Calculated properties

Within PBEsol, LiNbO3-type ZnSnO3 in R3c (remark: doubtful) is found to have a mean distance from the Zn site to its 6 nearest neighbours of 2.151 Å. ZnHfTa2O8 in P2 was studied in PBE, where its mean distance from the Zn site to its 6 nearest neighbours equals 2.173 Å. NaZnBO₃ in C2/c, #15 was studied in r2SCAN, where its mean distance from the Zn site to its 6 nearest neighbours equals 2.109 Å.